gaseous BH2N(CH3)2, 10 Pa in 100 Pa of N2 by unimolecular rate theory on r2SCAN-D4//PBE0-D3(BJ) (remark: the same calculation in ωB97M-V missed its lab check on main-group rates; faster routes may be missing) => log10 of the upper limit to the total single-step unimolecular decomposition rate in s⁻¹ at 100 °C -25.6, log10 of the upper limit to the total single-step unimolecular decomposition rate in s⁻¹ at 200 °C -16.0, log10 of the upper limit to the total single-step unimolecular decomposition rate in s⁻¹ at 300 °C -9.7, log10 of the upper limit to the total single-step unimolecular decomposition rate in s⁻¹ at 400 °C -5.5, lower bound on the temperature at which the total one-step unimolecular decomposition rate reaches 0.01 s⁻¹ 525 °C
gaseous Ir(CH2CHCHCH2)Cp, p = 10 Pa, p(N2) = 100 Pa by unimolecular rate theory on CCSD(T)//PBE0-D3(BJ) (remark: the same calculation in ωB97M-V missed its lab check on main-group rates; the fastest channel needs a change of spin, so may be far slower) => log10 of the upper limit to the total single-step unimolecular decomposition rate in s⁻¹ at 100 °C -40.5, log10 of the upper limit to the total single-step unimolecular decomposition rate in s⁻¹ at 200 °C -28.2, log10 of the upper limit to the total single-step unimolecular decomposition rate in s⁻¹ at 300 °C -20.2, log10 of the upper limit to the total single-step unimolecular decomposition rate in s⁻¹ at 400 °C -14.5, lower bound on the temperature at which the total one-step unimolecular decomposition rate reaches 0.01 s⁻¹ 795 °C
gaseous cyclo[CH(CH3)CH2CH2CH2CH2], p = 10 Pa, p(N2) = 100 Pa by unimolecular rate theory on PBE0-D3(BJ) (remark: the same calculation in ωB97M-V missed its lab check on main-group rates; faster routes may be missing) => log10 of the upper limit to the total single-step unimolecular decomposition rate in s⁻¹ at 100 °C -29.6, log10 of the upper limit to the total single-step unimolecular decomposition rate in s⁻¹ at 200 °C -19.3, log10 of the upper limit to the total single-step unimolecular decomposition rate in s⁻¹ at 300 °C -12.5, log10 of the upper limit to the total single-step unimolecular decomposition rate in s⁻¹ at 400 °C -7.8, lower bound on the temperature at which the total one-step unimolecular decomposition rate reaches 0.01 s⁻¹ 585 °C
gaseous chd, 10 Pa in 100 Pa of N2, chd: 1,3-cyclohexadiene by unimolecular rate theory on PBE0-D3(BJ) (remark: the same calculation in ωB97M-V missed its lab check on main-group rates; faster routes may be missing) => log10 of the upper limit to the total single-step unimolecular decomposition rate in s⁻¹ at 100 °C -24.5, log10 of the upper limit to the total single-step unimolecular decomposition rate in s⁻¹ at 200 °C -15.8, log10 of the upper limit to the total single-step unimolecular decomposition rate in s⁻¹ at 300 °C -10.2, log10 of the upper limit to the total single-step unimolecular decomposition rate in s⁻¹ at 400 °C -6.2, lower bound on the temperature at which the total one-step unimolecular decomposition rate reaches 0.01 s⁻¹ 550 °C
gaseous CH2CHCHCO, p = 10 Pa, p(N2) = 100 Pa by unimolecular rate theory on r2SCAN-D4//PBE0-D3(BJ) (remark: the same calculation in ωB97M-V missed its lab check on main-group rates; faster routes may be missing; the fastest channel needs a change of spin, so may be far slower; a species has a lower, rearranged form) => log10 of the upper limit to the total single-step unimolecular decomposition rate in s⁻¹ at 100 °C -20.7, log10 of the upper limit to the total single-step unimolecular decomposition rate in s⁻¹ at 200 °C -12.7, log10 of the upper limit to the total single-step unimolecular decomposition rate in s⁻¹ at 300 °C -7.7, log10 of the upper limit to the total single-step unimolecular decomposition rate in s⁻¹ at 400 °C -4.3, lower bound on the temperature at which the total one-step unimolecular decomposition rate reaches 0.01 s⁻¹ 495 °C
gaseous Nb((CH3)3CN)(N(CH3)2)3, p = 10 Pa, p(N2) = 100 Pa by unimolecular rate theory on r2SCAN-D4//PBE0-D3(BJ) (remark: the same calculation in ωB97M-V missed its lab check on main-group rates) => log10 of the upper limit to the total single-step unimolecular decomposition rate in s⁻¹ at 100 °C -12.2, log10 of the upper limit to the total single-step unimolecular decomposition rate in s⁻¹ at 200 °C -6.4, log10 of the upper limit to the total single-step unimolecular decomposition rate in s⁻¹ at 300 °C -2.1, log10 of the upper limit to the total single-step unimolecular decomposition rate in s⁻¹ at 400 °C 1.1, lower bound on the temperature at which the total one-step unimolecular decomposition rate reaches 0.01 s⁻¹ 300 °C
gaseous (CH3)3CNH2, 10 Pa in 100 Pa of N2 by unimolecular rate theory on ωB97M-V//PBE0-D3(BJ) (remark: this method missed its lab check on main-group rates) => log10 of the upper limit to the total single-step unimolecular decomposition rate in s⁻¹ at 100 °C -26.8, log10 of the upper limit to the total single-step unimolecular decomposition rate in s⁻¹ at 200 °C -18.0, log10 of the upper limit to the total single-step unimolecular decomposition rate in s⁻¹ at 300 °C -11.6, log10 of the upper limit to the total single-step unimolecular decomposition rate in s⁻¹ at 400 °C -7.0, lower bound on the temperature at which the total one-step unimolecular decomposition rate reaches 0.01 s⁻¹ 555 °C
gaseous [CH3][N]1[SiH]2[N]([CH3])[C]12[CH3], 10 Pa in 100 Pa of N2 by unimolecular rate theory on PBE0-D3(BJ) (remark: the same calculation in ωB97M-V missed its lab check on main-group rates; faster routes may be missing) => log10 of the upper limit to the total single-step unimolecular decomposition rate in s⁻¹ at 100 °C -20.0, log10 of the upper limit to the total single-step unimolecular decomposition rate in s⁻¹ at 200 °C -11.8, log10 of the upper limit to the total single-step unimolecular decomposition rate in s⁻¹ at 300 °C -6.5, log10 of the upper limit to the total single-step unimolecular decomposition rate in s⁻¹ at 400 °C -2.7, lower bound on the temperature at which the total one-step unimolecular decomposition rate reaches 0.01 s⁻¹ 425 °C
gaseous Al(iPr-amd)(CH3)2, 10 Pa in 100 Pa of N2, iPr-amd: N,N'-diisopropylacetamidinate by unimolecular rate theory on r2SCAN-D4//PBE0-D3(BJ) (remark: the same calculation in ωB97M-V missed its lab check on main-group rates) => log10 of the upper limit to the total single-step unimolecular decomposition rate in s⁻¹ at 100 °C -18.8, log10 of the upper limit to the total single-step unimolecular decomposition rate in s⁻¹ at 200 °C -11.3, log10 of the upper limit to the total single-step unimolecular decomposition rate in s⁻¹ at 300 °C -5.9, log10 of the upper limit to the total single-step unimolecular decomposition rate in s⁻¹ at 400 °C -2.1, lower bound on the temperature at which the total one-step unimolecular decomposition rate reaches 0.01 s⁻¹ 405 °C
gaseous CH3Br, p = 10 Pa, p(N2) = 100 Pa by unimolecular rate theory on r2SCAN-D4//PBE0-D3(BJ) (remark: the same calculation in ωB97M-V missed its lab check on main-group rates) => log10 of the upper limit to the total single-step unimolecular decomposition rate in s⁻¹ at 100 °C -25.9, log10 of the upper limit to the total single-step unimolecular decomposition rate in s⁻¹ at 200 °C -18.0, log10 of the upper limit to the total single-step unimolecular decomposition rate in s⁻¹ at 300 °C -12.8, log10 of the upper limit to the total single-step unimolecular decomposition rate in s⁻¹ at 400 °C -9.2, lower bound on the temperature at which the total one-step unimolecular decomposition rate reaches 0.01 s⁻¹ 770 °C
gaseous AlH(CH3)F, p = 10 Pa, p(N2) = 100 Pa by unimolecular rate theory on r2SCAN-D4//PBE0-D3(BJ) (remark: the same calculation in ωB97M-V missed its lab check on main-group rates) => log10 of the upper limit to the total single-step unimolecular decomposition rate in s⁻¹ at 100 °C -27.9, log10 of the upper limit to the total single-step unimolecular decomposition rate in s⁻¹ at 200 °C -18.6, log10 of the upper limit to the total single-step unimolecular decomposition rate in s⁻¹ at 300 °C -12.6, log10 of the upper limit to the total single-step unimolecular decomposition rate in s⁻¹ at 400 °C -8.6, lower bound on the temperature at which the total one-step unimolecular decomposition rate reaches 0.01 s⁻¹ 680 °C
gaseous Al(EtCp), p = 10 Pa, p(N2) = 100 Pa by unimolecular rate theory on r2SCAN-D4//PBE0-D3(BJ) (remark: the same calculation in ωB97M-V missed its lab check on main-group rates) => log10 of the upper limit to the total single-step unimolecular decomposition rate in s⁻¹ at 100 °C -19.6, log10 of the upper limit to the total single-step unimolecular decomposition rate in s⁻¹ at 200 °C -12.6, log10 of the upper limit to the total single-step unimolecular decomposition rate in s⁻¹ at 300 °C -7.9, log10 of the upper limit to the total single-step unimolecular decomposition rate in s⁻¹ at 400 °C -4.5, lower bound on the temperature at which the total one-step unimolecular decomposition rate reaches 0.01 s⁻¹ 490 °C